Simulation summary

Calculations on Ra(N₃)₂ (radium azide) (space group C2/m) (compare: mixture) with BEEF-vdW against the same mixture yield a ΔE vs. competing-phase mixture (BEEF-vdW) of 96 meV atom⁻¹.
Calculations on ordered Zr₀.₂Ti₀.₈N (space group R-3m) (compare: mixture) with BEEF-vdW against the same mixture yield a ΔE vs. competing-phase mixture (BEEF-vdW) of 34 meV atom⁻¹.
With BEEF-vdW against the same mixture, we obtain for low-pressure magnesium boronitride (compare: mixture) a ΔE vs. competing-phase mixture (BEEF-vdW) of -12 meV atom⁻¹.
Calculations on SrCaHf2O6 (space group R3) (compare: mixture) with BEEF-vdW against the same mixture yield a ΔE vs. competing-phase mixture (BEEF-vdW) of 44 meV atom⁻¹.
Calculations on the Os-Be compound OsBe₂ (space group Fd-3m) (compare: mixture) with BEEF-vdW against the same mixture yield a ΔE vs. competing-phase mixture (BEEF-vdW) of 15 meV atom⁻¹.
With BEEF-vdW against the same mixture, we obtain for Li9Sn2Si (space group P3m1) (compare: mixture) a ΔE vs. competing-phase mixture (BEEF-vdW) of 27 meV atom⁻¹.
Calculations on ScRh2Al (space group Fm-3m) (compare: mixture) with BEEF-vdW against the same mixture yield a ΔE vs. competing-phase mixture (BEEF-vdW) of -23 meV atom⁻¹.
With BEEF-vdW against the same mixture, we obtain for scandium zirconium chloride (ScZr₃Cl₄) (space group R-3m) (compare: mixture) a ΔE vs. competing-phase mixture (BEEF-vdW) of 64 meV atom⁻¹.
With BEEF-vdW against the same mixture, we obtain for ZrTi₂B₂C (space group Cmmm) (compare: mixture) a ΔE vs. competing-phase mixture (BEEF-vdW) of 35 meV atom⁻¹.
Calculations on Ta₃B₄C (space group P6₃/mmc) (compare: mixture) with BEEF-vdW against the same mixture yield a ΔE vs. competing-phase mixture (BEEF-vdW) of 20 meV atom⁻¹.
With BEEF-vdW against the same mixture, we obtain for Si₂O₃(SO₄) (space group C2) (compare: mixture) a ΔE vs. competing-phase mixture (BEEF-vdW) of -11 meV atom⁻¹.
Calculations on LiOsO4 (space group C2/m) (compare: mixture) with BEEF-vdW against the same mixture (remark: relaxed again to a volume 10% larger than its try's) yield a ΔE vs. competing-phase mixture (BEEF-vdW) of 81 meV atom⁻¹.
Calculations on γ-Nb4N3 (space group I4/mmm) (compare: mixture) with BEEF-vdW against the same mixture yield a ΔE vs. competing-phase mixture (BEEF-vdW) of 64 meV atom⁻¹.
With BEEF-vdW against the same mixture, we obtain for LiOCN (space group R3m) (compare: mixture) a ΔE vs. competing-phase mixture (BEEF-vdW) of 107 meV atom⁻¹.
With BEEF-vdW against the same mixture, we obtain for K₂C₃O₄F₆ (space group Cm) (compare: mixture) a ΔE vs. competing-phase mixture (BEEF-vdW) of 34 meV atom⁻¹.
Calculations on Ca₃InGeI₅ (space group P3m1) (compare: mixture) with BEEF-vdW against the same mixture yield a ΔE vs. competing-phase mixture (BEEF-vdW) of 62 meV atom⁻¹.
Calculations on ZrTa3N2 (space group Pc) (compare: mixture) with BEEF-vdW against the same mixture yield a ΔE vs. competing-phase mixture (BEEF-vdW) of 51 meV atom⁻¹.
With BEEF-vdW against the same mixture, we obtain for magnesium beryllium oxide (MgBe₂O₃) (space group Cmc2₁) (compare: mixture) a ΔE vs. competing-phase mixture (BEEF-vdW) of 41 meV atom⁻¹.
With BEEF-vdW against the same mixture, we obtain for titanium iron boride (Ti₄FeB₆) (space group Cmmm) (compare: mixture) a ΔE vs. competing-phase mixture (BEEF-vdW) of 19 meV atom⁻¹.